Simulation summary

At the r2SCAN+SOC level, the (010) surface of Ca2PtAu (P21/m) (8.8 Å film) shows a work function φ of 3.04 eV.
According to DFT-PBEsol, InPd4Sc2Zn(10-10) surface (R-3m) (d_slab = 5.2 Å) has a work function φ of 3.93 eV.
According to DFT-HSE06, MgSc2Se(11-20) surface (R-3m) (d_slab = 7.2 Å) has a work function φ of 3.12 eV.
According to DFT (LDA), AlCuIrNb(110) surface (F-43m) (d_slab = 8.7 Å) has a work function φ of 4.50 eV.
At the DFT-r2SCAN level, In replacing Ge (site 1 of 3) in a sheet of ordered GeS0.25Se0.75 (sublattice concentration 1/16) (remark: doubtful) shows a work function φ of 4.06 eV.
According to BEEF-vdW, the (110) surface of Au3Sn2Bi2 (C2/m) (12.1 Å film) has a work function φ of 4.54 eV.
At the DFT-HSE06 level, a (110)-oriented film of RhTi2W (~9 Å thick, outermost Ti replaced by Zr) shows a work function φ of 4.26 eV.
According to HISS+SOC, the (100) surface of La2Pd2Cu (Immm) (4.5 Å film) has a work function φ of 2.89 eV.
At the MS-B86bl level, Co2Ga5La(010) surface (Immm) (d_slab = 10.2 Å) shows a work function φ of 3.90 eV.
At the DFT (LDA) level, AlNTi(100) surface (I-4m2) (d_slab = 8.3 Å) shows a work function φ of 3.47 eV.
At the DFT-PBEsol level, a (001)-oriented film of Pd8PtSn2 (~12 Å thick, indexed on the ordered crystal's axes) shows a work function φ of 4.90 eV.
At the DFT (LDA) level, MoSiV(10-10) surface (P-62m) (d_slab = 23.0 Å) shows a work function φ of 4.96 eV.
According to optB88-vdW, a (11-20)-oriented film of IrLaZn (~11 Å thick, outermost Ir replaced by Co) has a work function φ of 2.81 eV.
According to DFT-PBEsol, the (101) surface of V3Mo2Rh (P4/mmm) (8.6 Å film) has a work function φ of 3.77 eV.
According to HSE12+SOC, the (110) surface of Y2ZnAl (P4/mmm) (5.0 Å film) has a work function φ of 3.39 eV.
According to DFT-PBEsol, Ir2Sc3Sn(101) surface (P4/mmm) (d_slab = 9.0 Å) has a work function φ of 3.68 eV.
According to r2SCAN+SOC, AgCu6(110) surface (Immm) (d_slab = 8.4 Å) has a work function φ of 4.73 eV.
According to DFT-r2SCAN, GeIrP(010) surface (Pmn2_1) (d_slab = 10.8 Å) (remark: doubtful) has a work function φ of 4.52 eV.
At the DFT-HSE06 level, MgNbZn2(110) surface (P4/mmm) (d_slab = 8.3 Å) shows a work function φ of 3.93 eV.
According to DFT-PBEsol, a (110) film of Sr2PdAg (about 13 Å thick) has a work function φ of 2.54 eV.
At the DFT-HSE06 level, Ni2Pt(001) surface (Cmcm) (d_slab = 9.2 Å) (remark: doubtful: the cells may be in different spin or electronic states, so their differences needn't come from the stated change) shows a work function φ of 4.52 eV.
According to DFT (LDA), a (0001)-oriented film of Ru3Ta (~9 Å thick, outermost Ru replaced by Rh) has a work function φ of 4.81 eV.
According to r2SCAN+D3(BJ)-ATM, BaCaCuO3(100) surface (C2/m) (d_slab = 12.4 Å) (remark: doubtful) has a work function φ of 1.85 eV.
According to DFT-r2SCAN, AlBaSrZn(11-20) surface (R3m) (d_slab = 8.9 Å) has a work function φ of 2.79 eV.
According to DFT-r2SCAN, Al2BaSn2(100) surface (I4/mmm) (d_slab = 7.0 Å) has a work function φ of 3.65 eV.
According to DFT-r2SCAN, C2Nb2V(001) surface (C2/m) (d_slab = 22.1 Å) has a work function φ of 3.21 eV.
According to TM, GaHfTiZn(100) surface (I-4m2) (d_slab = 8.2 Å) has a work function φ of 4.05 eV.
According to r2SCAN+rVV10, a sheet of CoPt3Se8 (R-3m) (2 layers) has a work function φ of 5.76 eV.
According to DFT-PBEsol, AgNbRb2S4(100) surface (Fddd) (d_slab = 4.4 Å) has a work function φ of 3.57 eV.
At the DFT-r2SCAN level, Al3Co2PtZr3(10-10) surface (P-62m) (d_slab = 12.0 Å) shows a work function φ of 3.82 eV.
According to DFT (LDA), a (110)-oriented film of FeIr4Zn (thickness ≈ 8 Å) (remark: not the ground state) has a work function φ of 5.19 eV.
At the DFT-r2SCAN level, the (010) surface of FeAuSb4 (P21/c) (9.6 Å film) shows a work function φ of 4.48 eV.